When ZnCdHg2S3Se [Pm] is calculated with PBEsol, the compression modulus is 61 GPa.
We ran r2SCAN on LaY3Sn4 [Cm] and found that its compression modulus is 66 GPa.
When La4BiSbAsTe [P-1] is calculated with PET-OMat-S (machine-learned potential), the compression modulus is 54 GPa.
When RuIr2Co2 [P-3m1] is calculated with SevenNet-l3i5 (machine-learned potential), the compression modulus is 264 GPa.
When Ag$_3$Cu$_9$Ti$_4$ [No. 221] is calculated with MACE-MPA-0 (machine-learned potential), the compression modulus is 129 GPa.
When Zn$_3$Cd$_2$MgSe$_6$ [No. 8] is calculated with PBEsol, the compression modulus is 56 GPa.
When ZnNb$_4$Si [No. 124] is calculated with PET-OMAD-S (machine-learned potential), the compression modulus is 162 GPa.
We ran PET-MAD-S 1.6 (machine-learned potential) on Sn$_5$GeN$_8$ [No. 166] and found that its compression modulus is 188 GPa.
We ran PET-OMat-S (machine-learned potential) on BaY2Ag3 [P4/mmm] and found that its compression modulus is 45 GPa.
When Ag$_3$RbBr$_6$ [No. 1] is calculated with PET-MAD-S 1.6 (machine-learned potential), the compression modulus is 18 GPa.
We ran PBEsol on AcZnPO [P4/nmm] and found that its compression modulus is 77 GPa.
When HfTe$_3$Se [No. 40] is calculated with r2SCAN, the compression modulus is 32 GPa.